DFT results

Compound; Case; Method; Remark; Result
CH3CHCH on Si-terminated CoSi2(111); -; r²SCAN+rVV10//rev-vdW-DF2; the same calculation in rev-vdW-DF2 missed its lab check; formation energy relative to CH4(g) and H2(g) 2.30 eV
F at an interstitial site in amorphous In-Ga-Zn oxide (In:Ga:Zn = 5:1:3 at. ratio); site occupied as fluoride at defect charge -1, F lying 2.23 and 2.23 Å from two In cations and 2.38 Å from one Zn, electron chemical potential at the CBM, ½F2 reference state; HSE06 (relaxed in HSE06); "a learned potential made the glass; not checked against measurements; one site in one model"; E_form, charge state -1 -2.76 eV
CH3CH2CH2 adsorption on Ni-terminated δ-Ni2Si(100), axes ordered b < a < c; -; rev-vdW-DF2; this method missed its lab check; formation energy relative to CH4(g) and H2(g) 1.45 eV
CH adsorbed on the (100) face of CoSi terminated by both cobalt and silicon and already bearing 16.2 silicon adatoms per square nanometer; periodic surface cell of 1.17 square nanometres; rev-vdW-DF2; "this method missed its lab check on clean surfaces; the surface itself rearranges; the layer rearranges into a lower form than its reference; the layer is metastable"; "formation energy relative to CH4(g) and H2(g) 0.03 eV; change in adsorption energy relative to the clean surface (positive = weaker binding) -1.23 eV"
Ni(CH3N(CH2)CH2CH2N(CH3)CH3) adsorbed on Ni/Si-terminated NiSi(111); -; r²SCAN+rVV10//rev-vdW-DF2; the same calculation in rev-vdW-DF2 missed its lab check; ΔE_f [Ni(s), CH4(g), NH3(g), H2(g) reference] 3.79 eV
atomic Al adsorbed on Al/Sc-terminated Al3Sc(111); -; rev-vdW-DF2; this method missed its lab check; formation energy referenced to solid Al 0.05 eV
nitrogen substituting for oxygen in amorphous indium gallium zinc oxide (In:Ga:Zn = 4:2:3); O site, pre-defect bonds to In of 2.07/2.10/2.17 Å, E_F = E_C, vs. ½N2 and ½O2; DD-PBE0; "a learned potential made the glass; not checked against measurements, and a related check on crystals missed; one site in one model"; "E_form, charge state +1 5.67 eV; E_form, charge state -1 4.03 eV"
adsorbed Mo(NH2)F4 on β-phase Mo2N(001) with a mixed Mo–N termination; -; RPBE//rev-vdW-DF2; the same calculation in rev-vdW-DF2 missed its lab check; ΔE_f [Mo(s), HF(g), NH3(g), H2(g) reference] -4.49 eV
N/Ti-terminated TiN(100) with adsorbed Ti(HI)(NH)I; -; r²SCAN+rVV10//rev-vdW-DF2; the same calculation in rev-vdW-DF2 missed its lab check; ΔE_f [Ti(s), HI(g), NH3(g), H2(g) reference] -3.48 eV
fluorine substituting for oxygen in amorphous indium gallium zinc oxide (In:Ga:Zn = 4:1:1); on O site, pre-defect bond distances 2.02 Å to Zn and 2.16/2.16/2.39 Å to In, E_C − E_F = 0, w.r.t. ½F2 and ½O2; HSE06 (relaxed in HSE06); "a learned potential made the glass; not checked against measurements; one site in one model"; "E_form, charge state +1 -1.27 eV; E_form, charge state -1 0.27 eV"
O interstitial in amorphous Ga-Zn-O (Ga:Zn = 2:1); peroxide dumbbell when relaxed at charge 0, O–Ga 1.90 Å and O–Zn 2.15/2.31 Å at one end, O–Zn 2.01/2.04 Å at the other, ε_F at CBM, vs. ½O2; DFT-r2SCAN; "a learned potential made the glass; not checked against measurements, and a related check on crystals missed; one site in one model"; "E_form, charge state 0 0.86 eV; E_form, charge state -2 -1.89 eV"
interstitial O near the interface of amorphous HfO2 on amorphous SiO2; 0.3 Å into the amorphous HfO2 from interface 2, bonded to 2 O at charge +2, bonded to 1 Hf + 1 Si at charge -2, Fermi level at the VBM of amorphous HfO2, against O2 molecules; HISS; "one site in one model; includes a wider rearrangement of the stack; not converged with the cell's size; its depth differs with its charge; not checked against measurements"; E_form(q = -2) 4.88 eV
F on O's site in amorphous In-Ga-Zn oxide (In:Ga:Zn = 2:2:1); at an O site originally bonded to Zn at 1.91 Å, In at 2.14 Å, In at 2.18 Å, In at 2.25 Å, Fermi level at the conduction band minimum, against ½F2 and ½O2; DFT-r2SCAN; "a learned potential made the glass; not checked against measurements; one site in one model"; E_form, charge state +1 -1.48 eV
O at an interstitial site in amorphous In-Ga-Zn oxide (In:Ga:Zn = 2:1:1 at. ratio); peroxide dumbbell when relaxed at charge 0, O–Ga 2.05 Å and O–In 2.49/2.60 Å at one end, O–In 2.15/2.21 Å at the other, ε_F at CBM, vs. ½O2; DFT-r2SCAN; "a learned potential made the glass; not checked against measurements, and a related check on crystals missed; one site in one model"; E_form, charge state -2 -0.66 eV
CH2 adsorbed on Mo(110) precovered with 5.3 CH3 per nm²; 1.12 nm² cell; RPBE//rev-vdW-DF2; "the same calculation in rev-vdW-DF2 missed its lab check on clean surfaces; the layer rearranges into a higher form than its reference, and a lower one may exist"; "formation energy relative to CH4(g) and H2(g) 1.13 eV; change in adsorption energy relative to the clean surface (positive = weaker binding) 0.42 eV"
chlorine substituting for oxygen in amorphous indium gallium zinc oxide (In:Ga:Zn = 3:2:1); average over sites, Fermi energy at the conduction band bottom, with respect to ½Cl2 and ½O2; DFT-r2SCAN; "a learned potential made the glass; not checked against measurements; some of its traps are shallow in r2SCAN, and may ionise in a larger cell"; E_form, charge state -1 3.74 eV
SiH2N(CH3)2 on Si-terminated NiSi2(111); -; optB88-vdW//rev-vdW-DF2; the same calculation in rev-vdW-DF2 missed its lab check; formation energy (gas-phase reference states: CH4, NH3, SiH4, H2) 0.48 eV
fluorine substituting for oxygen in amorphous InGaZnO4 with a low density of 5.53 g/cm³; O site originally coordinated by two Ga (1.81, 1.90 Å) and one In (2.14 Å), Fermi level at the CBM, referenced to ½F2 and ½O2; DFT-HSE06; "a learned potential made the glass; not checked against measurements; one site in one model"; E_form, charge state +1 -1.15 eV
AlH3F* on Ru(0001); -; r²SCAN+rVV10//rev-vdW-DF2; the same calculation in rev-vdW-DF2 missed its lab check; energy of formation from Al(s), HF(g) and H2(g) -5.12 eV
interstitial carbon near the 4H-SiC(11-20)/SiO2 interface; 0.9 Å into the amorphous SiO2 from interface 1, bonded to 1 C + 2 Si at charge +2, bonded to 1 C + 2 Si at charge -2, Fermi level at the VBM of 4H-SiC, against graphite; HISS; "one site in one model; includes a wider rearrangement of the stack; not checked against measurements"; E_form(q = 0) 4.40 eV
interstitial F in amorphous In-Zn oxide (In:Zn = 1:1); mean over sites, Fermi level at the conduction band minimum, against ½F2; DD-PBE0; "a learned potential made the glass; not checked against measurements"; E_form, charge state -1 -3.10 eV
CH2CCH adsorbed on Si-terminated PtSi(011) (axes b < a < c); -; r²SCAN+rVV10//rev-vdW-DF2; the same calculation in rev-vdW-DF2 missed its lab check; formation energy relative to CH4(g) and H2(g) 3.86 eV
AlF2 adsorbed on Al-terminated γ-TiAl(110); -; rev-vdW-DF2; this method missed its lab check; energy of formation from Al(s), HF(g) and H2(g) -3.94 eV
CF* on Cu(111); -; r²SCAN+rVV10//rev-vdW-DF2; the same calculation in rev-vdW-DF2 missed its lab check; ΔE_f (vs. CH4(g), HF(g), H2(g)) 3.12 eV
isolated surface vacancy on fcc-Al(331); larger periodic cell containing 135 sites, ideal bulk-truncated surface; DFT-r2SCAN; not checked against measurements; bulk-referenced formation energy 0.16 eV
Al/Ir-terminated IrAl(110) with adsorbed Al(CH3)2Cl2; -; RPBE//rev-vdW-DF2; "the same calculation in rev-vdW-DF2 missed its lab check; some starts fell apart, so it may be short-lived"; ΔE_f [Al(s), CH4(g), HCl(g), H2(g) reference] -0.53 eV
SiHOC(CH3)(CHC(CH3)(O)) adsorbed on Ru/Si-terminated CsCl-type RuSi(110); -; rev-vdW-DF2; this method missed its lab check; formation energy (gas-phase reference states: CH4, H2O, SiH4, H2) 3.42 eV
atomic P on Rh(211); -; r²SCAN+rVV10//rev-vdW-DF2; "the same calculation in rev-vdW-DF2 missed its lab check; the slab's lower magnetic state isn't used"; formation energy relative to PH3(g) and H2(g) -3.16 eV
substitutional nitrogen impurity (N_O) in an amorphous oxide of In and Zn in the atomic ratio 1:5; former O site (originally 3 × Zn at 2.02/2.04/2.05 Å, 1 × In at 2.30 Å), E_F at CB edge, vs. 1/2 N2 and 1/2 O2; DD-PBE0; "a learned potential made the glass; not checked against measurements, and a related check on crystals missed; a single hole may be bound too weakly; one site in one model"; E_form, charge state 0 4.64 eV
N on O's site in amorphous In-Ga-Zn oxide (In:Ga:Zn = 3:1:1); at an O site originally bonded to Ga at 1.86 Å, Zn at 2.06 Å, In at 2.34 Å, In at 2.48 Å, Fermi level at the conduction band minimum, against ½N2 and ½O2; HISS; "a learned potential made the glass; not checked against measurements, and a related check on crystals missed; one site in one model"; "E_form, charge state +1 5.28 eV; E_form, charge state -1 3.88 eV"
CH2CHCHCH adsorbate on the Si termination of hexagonal MoSi2(10-11); -; r²SCAN+rVV10//rev-vdW-DF2; the same calculation in rev-vdW-DF2 missed its lab check; formation energy relative to CH4(g) and H2(g) 3.83 eV
Ta(NH)I5 adsorbed on the N termination of epsilon-TaN(10-11); -; RPBE//rev-vdW-DF2; "the same calculation in rev-vdW-DF2 missed its lab check; a pose with a barely broken bond is lower; some starts fell apart, so it may be short-lived"; ΔE_f [Ta(s), HI(g), NH3(g), H2(g) reference] -4.98 eV